Computed values

compound & case & method & remark & Ga 1s binding energy shift without final-state effects, relative to the Ga average in the defect-free film [eV] & initial-state Ga 1s core-level binding energy shift relative to the same atom in the defect-free structure [eV] \\
\hline
amorphous InGaZnO4 of low density (5.24 g/cm³) & Ga atom (bonded to 4 O; 3.77 Å from the defect) at an O vacancy (charge +2; the missing O was bonded to 2 Ga and 1 Zn; nearest metals Ga at 1.8 Å, Ga at 2.0 Å, Zn at 2.3 Å, Zn at 3.0 Å and Zn at 3.7 Å) & r2SCAN & not checked against measurements; a learned potential made the glass; includes a lasting rearrangement of the glass; without the cell's charged background, about 0.2 eV higher per unit of positive charge; with the core hole its sign may differ & 0.31 & 0.38 \\